| Crystal | Symmetry | Case | Theory | Result |
|---|---|---|---|---|
| Rb3V2Br9 | P63/mmc | (0001) surface, ending in Rb over 3 Br | r2SCAN+U+rVV10 | local moment on the vanadium atoms nearest the surface 1.81 Bohr magnetons |
| CoCaTe2O8(010) slab | Cmmm, No. 65 | top layer 2 O, then CaCoTe2O4 | r2SCAN+U | local moment on the cobalt atoms nearest the surface 2.58 Bohr magnetons |
| CuLaO3(221) slab | Pm-3m, No. 221 | top layer half a layer of CuO2, then LaO | DFT-r2SCAN | local moment on the copper atoms nearest the surface 0.38 Bohr magnetons |
| Cr2FeSe4(110) slab | C2/m, No. 12 | top layer half a layer of Fe, then Se | DFT-r2SCAN | local moment on the iron atoms nearest the surface 3.30 Bohr magnetons; local moment on the chromium atoms nearest the surface 2.95 Bohr magnetons |
| CaFe2P2 | I4/mmm | (103) surface, ending in Fe over P | DFT-r2SCAN | local moment on the iron atoms nearest the surface 2.72 Bohr magnetons |
| BaV2P4O14(010) slab | P-1, No. 2 | top layer half a layer of Ba, then O | r2SCAN+U | local moment on the vanadium atoms nearest the surface 1.51 Bohr magnetons |
| EuPdGa3 | Cmcm | (001) surface, ending in half a plane of EuPdGa over 2 Ga | DFT-r2SCAN | local moment on the europium atoms nearest the surface 6.85 Bohr magnetons |
| V2CrKO7(11-2) slab | P2/c, No. 13 | top layer half a layer of O, then half a layer of O and O | r2SCAN+U | local moment on the chromium atoms nearest the surface 2.30 Bohr magnetons |
| NiYb(001) slab | Pnma, No. 62 | top layer NiYb, then NiYb | DFT-r2SCAN | local moment on the ytterbium atoms nearest the surface 0.26 Bohr magnetons |
| BaNiS2O8(11-1) slab | C2/m, No. 12 | top layer half a layer of BaO2, then SO | r2SCAN+U | local moment on the nickel atoms nearest the surface 1.71 Bohr magnetons |
| Al3Co2Mn(103) slab | P4/mmm, No. 123 | top layer Al3Co2Mn, then Al3Co2Mn | DFT-r2SCAN | local moment on the cobalt atoms nearest the surface 1.04 Bohr magnetons; local moment on the manganese atoms nearest the surface 3.73 Bohr magnetons |
| double perovskite IrCoLa2O6(010) slab | - | top layer half a layer of O, then half a layer of O and La | DFT-r2SCAN | local moment on the cobalt atoms nearest the surface 2.30 Bohr magnetons; local moment on the iridium atoms nearest the surface 0.66 Bohr magnetons |